Calculated properties

According to r²SCAN+rVV10, an O atom (bonded to O, and to Rh of the surface; one of 2 alike) of intact adsorbed O3 on bare Rh(111) surface (areal coverage of 1.01 per square nanometer) (remark: at best metastable, as a reacted form is lower) has a r(O-O) of 1.45 angstrom, an oxygen–rhodium bond distance to the surface of 1.97 angstrom and a height relative to the topmost heavy atom of the surface before adsorption of 1.9 angstrom.

According to LDA, tetragonal (P42/nmc) ZrO2 with Gd on 6.25% of the cation sites, Ce on 3.12% of the cation sites and compensating vacancies on 1.56% of the O sites (stress-free, one quasi-random Zr29Gd2CeO63 cell) (remark: not checked against measurements) has an average high-frequency dielectric constant ε∞ of 5.60.

At the HSE level, a Ge atom (bonded to 4 O at 1.73 to 1.75 Å; 3.7 Å into the amorphous GeO2 from the interface) in a stack of GeO2 on Ge(111) (remark: one small model of the interface) shows a ground-state Ge partial charge from intrinsic atomic orbitals of 1.67 e.

According to RPBE ΔSCF on r²SCAN+rVV10 geometries, a C atom (in C14H17Ru; bonded to 2 H and C, and to 2 Ru of the surface) of the adsorbed product of the step Ru(EtCp)2 → C14H17Ru* + H* (Ru(EtCp)2 dissociates at a C-H bond of an ethyl's CH3) on Ru(0001), with a quarter layer of O in hcp hollows (2×2) (coverage 0.99 per nm²) (remark: its lab check passed, but had no case like this; the product may have lower forms) has a binding energy of the C 1s photoemission line (zero at the Fermi level, calibrated using one measured line) of 283.58 eV.

At the r²SCAN level, an In atom (bonded to 5 O; to 6 O without the defect; 2.35 Å from the defect) at an O vacancy (charge +2; the missing O was bonded to 2 In and 1 Ga; nearest metals In at 2.4 Å, Ga at 2.5 Å, In at 2.6 Å, Ga at 3.2 Å and In at 3.4 Å) in a-InGaZnO4 (low density, 5.24 g/cc) (remark: not checked against measurements; a learned potential made the glass; without the cell's charged background, about 0.2 eV higher per unit of positive charge; with the core hole its sign may differ) shows an initial-state In 1s core-level binding energy shift relative to the In average in the defect-free film of 0.34 eV and an In 1s binding energy shift in the initial-state approximation, relative to the same atom without the defect of 0.56 eV.

At the scalar-relativistic CCSD(T) level, an isolated pair of neutral Se and Sr atoms (lowest electronic state found, relative to the separate atoms) (remark: not checked against measurements) shows a pair interaction energy at an interatomic distance of 1.5 Å of 24.99 eV, a pair interaction energy at an interatomic distance of 1.6 Å of 17.00 eV, a pair interaction energy at an interatomic distance of 1.8 Å of 6.798 eV, a pair interaction energy at an interatomic distance of 2 Å of 1.272 eV, a pair interaction energy at an interatomic distance of 2.2 Å of -1.432 eV and a pair interaction energy at an interatomic distance of 2.4 Å of -2.552 eV.

At the r²SCAN+rVV10 level, an AbA CaC AbA-stacked WSe2/MoSe2/WSe2 heterotrilayer (site letters run upward, cations lowercase and anions uppercase, layers constrained to equal in-plane lattice constants) (remark: not checked against measurements) shows an a-axis lattice constant of 3.303 angstrom, an isotropic in-plane strain imposed on the WSe2 layer of -0.01 %, an isotropic in-plane strain imposed on the MoSe2 layer of 0.02 %, an interlayer binding energy per unit area per interface of 21.58 meV/Å^2, a Δφ (electrostatic potential in vacuum, above minus below) of 0.0 mV and a P_2D (out of plane, positive upward) of 0.000 pC/m.

At the harmonic transition-state theory on r²SCAN+rVV10//rev-vdW-DF2 level, SiI2N(CH3)2(ads) → SiIN(CH3)2(ads) + I(ads) on TiSi(210) (Si termination, b < c < a setting) (remark: the same calculation in rev-vdW-DF2 missed its lab check on barriers) shows a log10 of the forward rate coefficient in s⁻¹ at 200 °C of 11.9, a log10 of the forward rate coefficient in s⁻¹ at 300 °C of 11.9, a log10 of the forward rate coefficient in s⁻¹ at 400 °C of 12.0 and a log10 of the reverse rate constant in s⁻¹ at 300 °C, per site at unit coverages of 10.7.

At the CCSD(T)//PBE0-D3(BJ) level, the gas-phase reaction SnMe3I → SnMe3 + I shows a ΔH_diss(298 K) of the bond of 297.1 kJ mol⁻¹.

According to ωB97M(2)//PBE0-D3(BJ), the gas-phase reaction SnH3(OEt) → SnH2(OEt) + H has a ΔH_diss(298 K) of the bond of 312.1 kJ mol⁻¹.

At the r²SCAN+rVV10 level, the reaction O-H* + SiCl4 → O-SiCl3* + HCl on NH2/OH/NH-terminated amorphous Si2N2O (1.7, 3.4 and 3.4 groups/nm², respectively) (supercell area of 1.18 nm²) (remark: not checked against measurements; its edge-sharing tetrahedra may be unusually reactive; one patch of a glass that a learned potential made; the slab has a lower form) shows a reaction energy to the adsorbed products, relative to the separated reactants of -0.63 eV, an overall reaction energy, separated reactants to separated products of -0.60 eV and a reaction energy for desorption of the gaseous product of 0.02 eV.

At the PBE0-D3(BJ) level, the gas-phase reaction ReCp(CO)3 → ReCp(CO)2 + CO shows a Re-C bond distance to the departing ligand in the reactant complex of 1.908 angstrom, a cumulative Wiberg-Mayer bond order of the leaving ligand to the remaining fragment of 1.14, a relaxed force constant of the bond that breaks of 394 N/m, a q_Bader(leaving ligand) in the reactant of -0.31 e and a De to unrelaxed fragments of 337 kJ mol⁻¹.